First-principles data

At the HSE06 ΔSCF on r2SCAN+rVV10 geometries level, a C atom (in C2H5; bonded to 2 H and C, and to Si of the surface) of reacted AlEt3 (split into C4H10Al (on O) and C2H5 (on Si)) on OH-terminated amorphous SiO₂ (4.1 OH nm⁻²) (adsorbed at an areal density of 0.69/nm²) (remark: not checked against measurements; one small patch, and a learned potential made the glass; the surface is metastable, as it has a lower form; other products may be lower) shows a C 1s binding energy shift relative to C bonded to 2 H, C and Al in gas-phase triethylaluminum of 0.65 eV.

According to RPBE//rev-vdW-DF2, the reaction W(C2H5)F3* → W(C2H5)F2* + F* on W(110) has a forward barrier E_a,fwd, referenced to the adsorbed reactant of 0.73 eV.

According to transition-state theory on r2SCAN+rVV10, the reaction CF3C2H4SH → C3H4F3S* + H* (by S-H scission) on amorphous Al₂O₃ surface with an OH density of 7.2 nm⁻² (1.11 nm² slab cell, gas phase at 10 Pa) (remark: this method missed its lab check on sticking probabilities; a lower path may exist; one patch of a glass that a learned potential made; the product can fall back, so it assumes a further step that takes 1 s; the slab has a lower form; with estimated vibrations) has a log10 of the site-normalised net rate (s⁻¹) at 150 °C, parallel reactions not considered of -9.3, a log10 of the site-normalised net rate (s⁻¹) at 250 °C, parallel reactions not considered of -10.4, a log10 of the site-normalised net rate (s⁻¹) at 350 °C, parallel reactions not considered of -11.1 and a log10 of the site-normalised net rate (s⁻¹) at 450 °C, parallel reactions not considered of -11.6.

According to r2SCAN+rVV10, Bi single atom on pristine 1H-phase MoS₂ monolayer, free-standing (adsorbed state, 81-atom supercell of the sheet) has a HOMO energy relative to the vacuum level on the atom's side of -5.30 eV and a bottom empty electronic level, measured from the vacuum level on the side where the atom sits of -4.30 eV.

According to RPBE//rev-vdW-DF2, the reaction Al(C₂H₅)* + H* → Al* + C₂H₆* on Al/Ir-terminated IrAl(110) has an energy barrier measured from the isolated adsorbed reactants of 1.97 eV.

At the r2SCAN level, an O atom (bonded to 3 In and 1 Zn; 3.82 Å from the defect) at an O vacancy (charge +2; the missing O was bonded to 1 In and 2 Ga; nearest metals In at 2.0 Å, Ga at 2.6 Å, Ga at 2.7 Å, Zn at 3.1 Å and Zn at 3.3 Å) in amorphous In-Ga-Zn oxide (In:Ga:Zn = 2:1:1) (remark: such values missed their lab check; a learned potential made the glass; the sign means little, as η is near 1) shows a ¹⁷O quadrupole coupling constant (C_Q) of 2.50 MHz and a η (EFG) of 0.94.

At the ωB97M-V//r2SCAN+rVV10 with a CCSD(T) cluster correction level, the reaction Si-H* + InMe3 → Si-InMe2* + CH4 (ligand exchange on a hydrogen-ended surface) on 2×1-reconstructed Si(100) with each dimer atom terminated by one H (surface cell area 1.18 nm²) (remark: not checked against measurements) shows an adsorption energy before reaction (negative if bound) of -0.54 eV, an overall reaction energy, from separated reactants to separated products of -1.21 eV, a reaction energy to the adsorbed product state, referenced to the separated reactants, before desorption of -1.42 eV and an energy needed to release the adsorbed product into the gas phase of 0.21 eV.

According to r2SCAN on an unrelaxed geometry taken from a crystal, gaseous Nb(C5H4tBu)2Cl2 (from the crystal with space group P212121, 4 formula units per primitive cell) has an energy of the S = 3/2 state relative to the S = 1/2 state of 357 kJ/mol.

At the ωB97X-D3(BJ) level, gaseous Pt(PF3)3⁻ (doublet, anion of: tris(trifluorophosphine)platinum) shows a zero-point vibrational energy (ZPVE) of 0.828 eV.

According to PBEsol, GaN (wurtzite), Sc content 8.33% of cation sites ((0001) epitaxial film, 0% biaxial strain, alloy modeled by one Ga₄₄Sc₄N₄₈ SQS) (remark: not checked against measurements) has an open-circuit longitudinal sound velocity along the c axis of 7.66 km/s.

According to RPBE, Cl substituting for Al at the coincidence interface of NiAl(110) with O-terminated α-quartz SiO2(0001) (one solute atom per 1.74 nm², matched at 15:8 surface cells, rotated by 30°, SiO2 strained by 2.9% and 0.8%) (remark: not checked against measurements; an idealized interface, with no sites tried inside the SiO2; the partner has distorted; a lower, rearranged form isn't counted; the solute relaxes over 1 Å off that site) has a min E_seg vs. substitutional solute in bulk NiAl (E_seg < 0: segregation favored) of -3.64 eV.

At the PBE0-D3(BJ) on r2SCAN+rVV10 geometries level, one Ar atom in porous low-k organosilicate glass (SiCOH) with two methyl groups per three Si atoms (simulated as Si₂₇C₁₈O₄₅H₅₄) (diffusion bottleneck in a single cell, its center 3.16 Å from the closest atom of the guest-free glass, closest contact d(Ar–H) = 3.19 Å) (remark: not checked against measurements; the glass is a bond-switching model; the top is approximate, as no saddle converged) shows a permeation energy barrier ΔE_perm (top of the easiest pathway through the glass, with the free gas as zero) of -0.10 eV and an activation energy for diffusion, from the most stable site to the top of the easiest path through the glass of 0.07 eV.